First-principles data

[MACE-MPA-0 (machine-learned potential)] Au3Ag2 [#12], P = 8 GPa: lowest zone-centre optic mode frequency (negative when imaginary) = 67.45 1/cm
[GGA-PBEsol] Sr2InSi [#38]: lowest zone-centre optic mode frequency (negative when imaginary) = 83.95 1/cm
[PET-OMAD-S (machine-learned potential)] Sc8Zr2ZnHg [I4/mmm], -2% uniaxial strain along [110]: lowest zone-centre optic mode frequency (negative when imaginary) = 59.73 1/cm
[PET-OMat-S (machine-learned potential)] LiRuPdIn [#216]: lowest zone-centre optic mode frequency (negative when imaginary) = 137.6 1/cm
[PET-OMAD-S (machine-learned potential)] TaNb3SbN3 [#8]: lowest zone-centre optic mode frequency (negative when imaginary) = 83.49 1/cm
[PET-MAD-S 1.6 (machine-learned potential)] Sn2Pb3Si3 [Cmm2], +1% biaxial strain in the (001) plane, other dimensions held: lowest zone-centre optic mode frequency (negative when imaginary) = 26.20 1/cm
[r²SCAN] Ti4IrAg [#123]: lowest zone-centre optic mode frequency (negative when imaginary) = 86.12 1/cm
[PET-OMat-S (machine-learned potential)] AcSCl [F-43m], +1% biaxial strain in the (111) plane, other dimensions held: lowest zone-centre optic mode frequency (negative when imaginary) = 134.6 1/cm
[GGA-PBEsol] Ag5Pb [R32]: lowest zone-centre optic mode frequency (negative when imaginary) = 53.42 1/cm
[PET-OMAD-S (machine-learned potential)] Cu3Sn [#194], (0001)-plane biaxial strain: -1%: lowest zone-centre optic mode frequency (negative when imaginary) = 53.11 1/cm
[PET-OMat-S+D3(BJ) (machine-learned potential)] N2S3O2 [#15] (remark: doubtful: it relaxed to a cell whose proportions differ from the given one's by over 8%): lowest zone-centre optic mode frequency (negative when imaginary) = 50.57 1/cm
[GGA-PBEsol] Fe3Si [#225], uniaxial [001] strain of -0.8%: lowest zone-centre optic mode frequency (negative when imaginary) = 264.8 1/cm
[Hartree-Fock] CuZn2GaTe4 [#121], (100)-plane biaxial strain: -1.6%: lowest zone-centre optic mode frequency (negative when imaginary) = 59.00 1/cm
[GGA-PBEsol] SrBr2 [#225], constrained to the BaBr2 lattice: lowest zone-centre optic mode frequency (negative when imaginary) = 73.88 1/cm
[HSE] Mg4SSe2Te [#25]: lowest zone-centre optic mode frequency (negative when imaginary) = 52.86 1/cm
[GGA-PBEsol] AgIn3As2Se2 [#115]: lowest zone-centre optic mode frequency (negative when imaginary) = 29.94 1/cm